Ca2RuO4 in No. 61, (010)-oriented surface, O-terminated, with Ca beneath, from the bulk band edges by r²SCAN => electron affinity 3.82 eV
BaNb2V2O11 in No. 166, (0001)-oriented surface, terminated by a half-occupied layer of Ba, with O beneath, from the bulk band edges by r²SCAN => electron affinity 3.00 eV
Ba5Si2N6 in No. 19, (021)-oriented surface, terminated by 2 Ba, with Ba, N, N and 2 Ba beneath, from the bulk band edges by HSE06 => electron affinity -0.14 eV
Cs2CrO4 in No. 62, (001)-oriented surface, Cs-terminated, with 2 O beneath, from the bulk band edges by HSE06 => electron affinity 1.62 eV
wurtzite ZnTe in P63mc, (10-10) surface, ending in ZnTe over ZnTe, from the bulk band edges by r2SCAN+rVV10 => electron affinity 3.47 eV; vs observed: ZnTe (zincblende, F-43m): electron affinity = 3.53 eV (300 K)
sulvanite-type Cu3TaS4 in P-43m, (110) surface, ending in half a plane of Cu2S2 over CuTaS2, from the bulk band edges by r²SCAN => electron affinity 2.86 eV
Sm3OsO7 in No. 63, (001)-oriented surface, Sm2O3-terminated, with 2 O beneath, from the bulk band edges by r²SCAN (remark: 4f levels left out) => electron affinity 2.43 eV
Ag3InGa2Se6 in No. 82, (103)-oriented surface, terminated by 2 Se, with Se and 3 Ga beneath, from the bulk band edges by r2SCAN+rVV10 => electron affinity 5.03 eV
scheelite ScVO4, (101)-oriented surface, O-terminated, with O, V and O beneath, from the bulk band edges by HSE06 => electron affinity 6.31 eV
Mg3ZnO4 in No. 123, (110)-oriented surface, Mg3ZnO4-terminated, with Mg3ZnO4 beneath, from the bulk band edges by HSE06 => electron affinity 0.96 eV
AgTiO(AsO4) in No. 15, (100)-oriented surface, O-terminated, with O and AgTiOAs beneath, from the bulk band edges by r²SCAN => electron affinity 4.73 eV
CaBiRuO6 in P-31c, (2-1-12) surface, ending in O over half a plane of CaO2 and O, from the bulk band edges by r²SCAN => electron affinity 5.34 eV
KMnF4·H2O in No. 15, (10-1)-oriented surface, H-terminated, with HO beneath, from the bulk band edges by r2SCAN+U => electron affinity 4.28 eV
BiB2O4F in No. 145, (0001)-oriented surface, O-terminated, with 2 O beneath, from the bulk band edges by r²SCAN => electron affinity 1.69 eV
Ba3Cu2O5 in Immm, (112) surface, ending in Cu over O, from the bulk band edges by r²SCAN => electron affinity 3.49 eV
SrPt2S4 in No. 11, (010)-oriented surface, terminated by a half-occupied layer of PtS2, with SrPtS2, PtS2 and SrPtS2 beneath, from the bulk band edges by HSE06 => electron affinity 4.29 eV
BaAg2SiS4 in No. 23, (001)-oriented surface, Ag-terminated, with 2 S beneath, from the bulk band edges by r²SCAN => electron affinity 3.41 eV
C4H5LiO2 in C2/c, (20-1) surface, ending in H (out of H3CO) over HC, H, C, H2CO (out of H3CO) and LiC, from the bulk band edges by r2SCAN+rVV10 => electron affinity 2.32 eV
antiferroelectric PbZrO3, (010)-oriented surface, terminated by a half-occupied layer of O, with O beneath, from the bulk band edges by r²SCAN => electron affinity 2.60 eV
AgAlTeS in No. 9, (110)-oriented surface, Te-terminated, with Al beneath, from the bulk band edges by r2SCAN+rVV10 => electron affinity 3.84 eV
Rb2Se2 in No. 189, (11-20)-oriented surface, Rb-terminated, with 2 Rb and 6 Se beneath, from the bulk band edges by r2SCAN+rVV10 => electron affinity 1.60 eV
NaBr·2H2O in P21/c, (100) surface, ending in 2 H over Br, from the bulk band edges by r2SCAN+rVV10 => electron affinity 1.65 eV
BaTi2O5 in C2, (001) surface, ending in half a plane of Ba over O, from the bulk band edges by r²SCAN => electron affinity 2.05 eV
monticellite (CaMgSiO4) in Pnma, (100) surface, ending in Ca over 2 O, from the bulk band edges by r²SCAN => electron affinity -1.28 eV